We ran PBEsol on a Si atom occupying a P lattice site (SiP) in BaNi2P2O8 (#148) (1 in 8) (remark: not the ground state; doubtful: the moment doesn't fit the electron count, so bands are partly filled on this k-mesh) and found that its net spin moment of the cell is 16.64 μB and its largest spin moment on one atom is 1.603 μB.

We ran r2SCAN on a neutral vacant As site (VAs) in indium(III) arsenate (InAsO4) (#63) (36-atom cell) and found that its net spin moment of the cell is 1 μB and its largest spin moment on one atom is 0.309 μB.

We ran mBEEF on Al substituting for Mg in MgVO3 (Cmcm) (1 in 6) and found that its net spin moment of the cell is 6.999 μB and its largest spin moment on one atom is 1.812 μB.

We ran SOGGA on a N atom occupying an O lattice site (NO) (next to 1 Al and 1 Mo) in Sr3Al2MoO9 (#164) (3.7% N) (remark: doubtful: the moment doesn't fit the electron count, so bands are partly filled on this k-mesh) and found that its net spin moment of the cell is 0.855 μB and its largest spin moment on one atom is 0.078 μB.

We ran r2SCAN on an I atom occupying a S lattice site (IS) (site 1 of 4) in 8H-zinc sulphide (1 in 32) (remark: doubtful: the moment doesn't fit the electron count, so bands are partly filled on this k-mesh) and found that its net spin moment of the cell is 0.778 μB and its largest spin moment on one atom is 0.050 μB.

We ran M06-SX on a Se atom occupying an As lattice site (SeAs) in Al3BP3As (#25) (1 in 4) (remark: doubtful) and found that its net spin moment of the cell is 0.000 μB and its largest spin moment on one atom is 0.000 μB.

When a Sn atom occupying a Cr lattice site (SnCr) in Na2ScCrO4 (#10) (1 in 4) is calculated with r2SCAN, the net spin moment of the cell is 8 μB and the largest spin moment on one atom is 2.606 μB.

When a Sn atom occupying a Bi lattice site (SnBi) (site 1 of 4) in bismuth monobromide (BiBr) (#2) (1 in 16) is calculated with rVV10, the net spin moment of the cell is 1 μB and the largest spin moment on one atom is 0.224 μB.

When a neutral Br vacancy in Ca2H3Br (P-3m1) (54-atom cell) is calculated with r2SCAN, the net spin moment of the cell is 1 μB and the largest spin moment on one atom is 0.017 μB.

When a Sb atom occupying a Se lattice site (SbSe) in Mg3CdSe4 (#215) (1 in 16) is calculated with PBEsol+SOC (remark: doubtful: the moment doesn't fit the electron count, so bands are partly filled on this k-mesh), the net spin moment of the cell is 0.759 μB, the largest spin moment on one atom is 0.158 μB and the largest orbital moment on one atom, in size is 0.031 μB.

When a neutral vacant Cd site (VCd) (next to 3 S and 1 Te) in Cd4HgS3Te2 (#8) (30-atom cell) is calculated with r2SCAN+D4 (remark: doubtful: the moment doesn't fit the electron count, so bands are partly filled on this k-mesh), the net spin moment of the cell is 0.784 μB and the largest spin moment on one atom is 0.086 μB.

When a K atom occupying a Ba lattice site (KBa) in barium hexafluoroiridate(IV) (BaIrF6) (#166) (1 in 8) is calculated with r2SCAN, the net spin moment of the cell is 9 μB and the largest spin moment on one atom is 0.721 μB.

We ran HSE06+D3(BJ) on a neutral vacant Se site (VSe) (site 5 of 6) in ZrSn4S4Se6 (#156) (45-atom cell) (remark: doubtful: the k-mesh, or the interpolation on it, may be too coarse) and found that its net spin moment of the cell is 0.500 μB and its largest spin moment on one atom is 0.114 μB.

We ran PBEsol on the neutral N self-interstitial (N_i) in InGa6AlN8 (#216) (32-atom cell) (remark: doubtful: the moment doesn't fit the electron count, so bands are partly filled on this k-mesh) and found that its net spin moment of the cell is 1.101 μB and its largest spin moment on one atom is 0.376 μB.

When a neutral vacant Zn site (VZn) in MgZnSeTe (#160) (28-atom cell) is calculated with r2SCAN (remark: doubtful), the net spin moment of the cell is 0.245 μB and the largest spin moment on one atom is 0.050 μB.

We ran PBEsol on a neutral vacant As site (VAs) (next to 2 Al, 1 Ga and 1 In) in InGa2AlAs4 (#6) (32-atom cell) (remark: doubtful) and found that its net spin moment of the cell is 0.334 μB and its largest spin moment on one atom is 0.022 μB.

We ran r2SCAN on neutral Sr on the K site (SrK) in K2SrNiN6O12 (#202) (44-atom cell) (remark: doubtful) and found that its net spin moment of the cell is 5 μB.

When a N atom occupying an O lattice site (NO) (next to 3 Mg and 1 Zn) in MgZnO2 (#26) (1 in 16) is calculated with r2SCAN+D3(BJ), the net spin moment of the cell is 1 μB and the largest spin moment on one atom is 0.612 μB.

We ran r2SCAN+D4 on O substituting for N in Ga3AlN3P (R3m) (1 in 12) (remark: doubtful) and found that its net spin moment of the cell is 0.037 μB and its largest spin moment on one atom is 0.004 μB.

When a neutral vacant Pd site (VPd) in a sheet of palladium chloride (PdCl2) (36-atom cell) is calculated with r2SCAN+rVV10, the net spin moment of the cell is 2 μB and the largest spin moment on one atom is 0.473 μB.

When a neutral vacant Rh site (VRh) (site 1 of 2) in Rh3Ni (#139) (32-atom cell) is calculated with PBEsol (remark: doubtful), the net spin moment of the cell is 7.072 μB.

When a Mo atom occupying a Sn lattice site (MoSn) in ilmenite-type calcium tin oxide (1 in 6) is calculated with r2SCAN, the net spin moment of the cell is 2 μB.

When a neutral vacant Se site (VSe) (site 1 of 2) in yttrium sesquiselenide (Y2Se3) (#12) (30-atom cell) is calculated with SCAN+rVV10 (remark: doubtful: the moment doesn't fit the electron count, so bands are partly filled on this k-mesh), the net spin moment of the cell is 0.990 μB and the largest spin moment on one atom is 0.110 μB.

When a Nb atom occupying a W lattice site (NbW) (site 2 of 3) in W3MoSe3Te5 (#8) (1 in 6) is calculated with optB88-vdW (remark: doubtful), the net spin moment of the cell is 0.003 μB and the largest spin moment on one atom is 0.001 μB.